Computed values

PET-OMAD-S (machine-learned potential) predicts that tetragonal K$_{2}$IBr in P4/mmm has a Voigt–Reuss–Hill shear modulus of 6.49 GPa, a Young's modulus E in the Hill approximation of 16.68 GPa, a largest normal-mode wavenumber at the simulation cell's Brillouin-zone center of 128.1 cm⁻¹, an energy relative to the composition-weighted average of KI and KBr in their Fm$\bar{3}$m forms of 15.79 meV per atom, a Poisson's ratio (Voigt–Reuss–Hill average) of 0.286 and a v$_{L}$ (polycrystal) of 2.682 km s⁻¹.

PBE gives K4ICl3 in Pm-3m a v$_{L}$ (polycrystal) of 3.321 km s⁻¹, a speed of sound (shear waves, polycrystal) of 1.879 km s⁻¹ and a Θ$_{D}$ (elastic) of 187.5 K.

revPBE predicts that NiAs-type PtSb has a DOS near E$_{F}$ (about ±0.2 eV) of 0.448 states/eV per atom and a ⟨v$_{F}$⟩ of 7.652 10⁵ m/s.

PBEsol predicts that hexagonal HfN in P6$_{3}$/mmc (remark: doubtful) has a ⟨v$_{F}$⟩ of 5.072 10⁵ m/s.

PET-OMAD-S (machine-learned potential) gives tetragonal ZnCu$_{2}$Ni in P4/mmm a bulk modulus B$_{0}$ of 158 GPa.

PBEsol predicts that rhombohedral PtSc in R$\bar{3}$m has a lattice parameter a of 4.612 Å, a unit cell dimension c of 5.650 Å, a density of 11.49 g/cm3, a mean distance to the closest neighbouring atom of 2.824 Å and an average bond length from Pt to its 8 closest atoms of 2.824 Å.

HSE06+D3(BJ) predicts that Sr2NH in R-3m has a calculated bandgap of 2.76 eV.

LDA predicts that face-centered cubic Hf has a DOS near E$_{F}$ (about ±0.2 eV) of 1.440 states/eV per atom, a ⟨v$_{F}$⟩ of 4.828 10⁵ m/s, a Drude plasma energy ħω_p averaged over directions of 6.709 eV and a bulk resistivity × MFP, directional mean of 5.760 10⁻¹⁶ Ω m².

GFN1-xTB (tight binding) gives B3N2As in I-4m2 a cell volume per atom of 8.2 A^3/atom.

PBEsol predicts that γ-CuTi in P4/nmm (pressure: 4.5 GPa) has a lattice parameter a of 3.047 Å, a unit cell dimension c of 5.784 Å, a density of 6.889 g/cm3, a mean distance to the closest neighbouring atom of 2.541 Å, a minimum distance from Ti to its nearest neighbors of 2.580 Å and a longest Ti–neighbour distance in the first coordination sphere of 3.096 Å. In the lab, CuTi (B11, P4/nmm) at ambient pressure shows a = 3.12, c = 5.92 Å. In the lab, CuTi (amorphous) at ambient pressure shows a density of 6.25 g/cm³.

WC predicts that wurtzite BeO (pressure: 6 GPa) has a hole effective mass (harmonic mean over directions) of 0.897 m0.

PET-OMAD-S (machine-learned potential) gives tetragonal ZnBeS$_{2}$ in P$\bar{4}$m2 (uniaxial strain ∥ [100]: -2.4%) a cell volume per atom of 16.4 A^3/atom.